Computed values

- NiCp2 adsorbed on Ni/Si-terminated NiSi(111): rev-vdW-DF2 d_min(C–Si), adsorbate C to surface Si 1.95 Å, length of the longest Ni-C bond within the adsorbed species 2.15 Å, d_max(C-C) within the adsorbate 1.56 Å
- C6H6 on tetragonal MoSi2(112) with Si termination: rev-vdW-DF2 d_min(C–Si), adsorbate C to surface Si 2.02 Å, d_max(C-C) within the adsorbate 1.49 Å
- CH3CHCHC(ads) on TiSi2(021) (C49 structure, Si termination, a < c < b): rev-vdW-DF2 d_min(C–Si), adsorbate C to surface Si 1.87 Å, d_min(C–Ti), adsorbate C to surface Ti 2.19 Å, d_max(C-C) within the adsorbate 1.53 Å, length of the longest C-H bond within the adsorbed species 1.11 Å
- SiICH2CHCH2 adsorbed on Si-terminated NiSi2(111): rev-vdW-DF2 d_min(C–Si), adsorbate C to surface Si 1.98 Å, nearest-neighbor distance from adsorbate Si to surface Si 2.41 Å, d_min(Si–Ni), adsorbate Si to surface Ni 2.43 Å, d_max(C-C) within the adsorbate 1.57 Å, C-Si bond length of the adsorbed species 1.91 Å, Si-I bond length of the adsorbed species 2.54 Å